Computed values

According to transition-state theory with Eckart tunneling on ωB97M-V//ωB97X-D3(BJ), the gas-phase silylation Mo((CH3)3CN)2Cl2 + SiH4 → Mo((CH3)3CN)2(SiH3)Cl + HCl (remark: not checked against measurements) has a log10 rate constant (cm3 molecule-1 s-1, 100 °C, high-P limit) of -32.7, a log10 rate constant (cm3 molecule-1 s-1, 200 °C, high-P limit) of -28.6, a log10 rate constant (cm3 molecule-1 s-1, 300 °C, high-P limit) of -25.9 and a log10 rate constant (cm3 molecule-1 s-1, 400 °C, high-P limit) of -24.0.
At the r²SCAN level, an O atom (bonded to 1 Ga and 2 Zn at 1.86 to 1.92 Å) in a-GaZnO (Ga:Zn = 1:1) (pristine, quenched model 5) (remark: such values missed their lab check; a learned potential made the glass) shows a C_Q(¹⁷O) of 4.73 MHz and a ηQ of 0.69.